DFT results

We ran r²SCAN+rVV10 on Cs3AuCl (P21/m, No. 11) and found that its mean atoms-in-molecules (AIM) basin volume for Cs is 53.7 Å3, its mean atoms-in-molecules (AIM) basin volume for Au is 54.2 Å3 and its mean atoms-in-molecules (AIM) basin volume for Cl is 40.2 Å3.

We ran r²SCAN+rVV10 on trigonal magnesium antimonide and found that its mean atoms-in-molecules (AIM) basin volume for Mg is 7.5 Å3 and its mean atoms-in-molecules (AIM) basin volume for Sb is 53.5 Å3.

When Ta4Mo (I4/mmm, No. 139) is calculated with r2SCAN, the mean atoms-in-molecules (AIM) basin volume for Ta is 17.3 Å3 and the mean atoms-in-molecules (AIM) basin volume for Mo is 18.0 Å3.

We ran r2SCAN on LaNiPtGa2 (P4/nmm, No. 129) and found that its mean atoms-in-molecules (AIM) basin volume for La is 21.2 Å3, its mean atoms-in-molecules (AIM) basin volume for Ni is 15.9 Å3, its mean atoms-in-molecules (AIM) basin volume for Pt is 25.4 Å3 and its mean atoms-in-molecules (AIM) basin volume for Ga is 15.1 Å3.